| crystal | symmetry | method | magnetocrystalline anisotropy field from self-consistent r2SCAN calculations [T] | hardness parameter κ from self-consistent r2SCAN calculations | upper bound on the magnetic energy product calculated self-consistently with r²SCAN [kJ/m³] | magnetization μ_0M (r2SCAN) [T] |
|---|---|---|---|---|---|---|
| Fe₃Sb | P6₃/mmc | DFT (r2SCAN) | 2.4 | 0.85 | 539 | 1.65 |
| Hf4Fe7Co | P-3m1 | DFT (r2SCAN) | 5.0 | 1.59 | 192 | 0.98 |
| ScReMn2Fe6Ge2 | P3m1 | DFT (r2SCAN) | -4.8 | 0.00 | 0 | 1.41 |
| Hf₂ZrTaFe₈ | P3m1 | DFT (r2SCAN) | 0.7 | 0.59 | 211 | 1.03 |